{"formula": "Ag2GeTeO6", "sg": "#146", "case": "p-type conduction", "xc": "HSE06 with spin–orbit coupling", "(PF/τ)_max (300 K) [×10¹⁰ W/(m K² s)]": 34, "(PF/τ)_max (600 K) [×10¹⁰ W/(m K² s)]": 54, "(PF/τ)_max (900 K) [×10¹⁰ W/(m K² s)]": 57}
{"formula": "Ca2PtRhO6", "sg": "#12", "xc": "hybrid DFT (HSE06)", "electronic dielectric constant": 6.68, "index of refraction (n)": 2.58, "n_max − n_min": 0.759, "below-gap reflectance": 0.195, "electronic polarisability [Å³ per formula unit]": 17.6}
{"formula": "La3SbO4Cl4", "sg": "Pmm2", "xc": "DFT (r2SCAN)", "root-mean-square displacement of oxygen atoms along a at 298 K [Å]": 0.080, "root-mean-square displacement of oxygen atoms along b at 298 K [Å]": 0.081, "root-mean-square displacement of oxygen along the c axis at 298 K [Å]": 0.100, "root-mean-square displacement of chlorine atoms along a at 298 K [Å]": 0.107, "root-mean-square displacement of chlorine atoms along b at 298 K [Å]": 0.105, "root-mean-square displacement of chlorine along the c axis at 298 K [Å]": 0.106}
{"formula": "ordered Ga0.5Al0.5F3", "sg": "#148", "case": "CB electrons", "xc": "r2SCAN with spin–orbit coupling", "S (900 K, doping 1e+18 cm⁻³) [μV/K]": -567, "S (900 K, doping 1e+19 cm⁻³) [μV/K]": -369, "S (900 K, doping 1e+20 cm⁻³) [μV/K]": -183}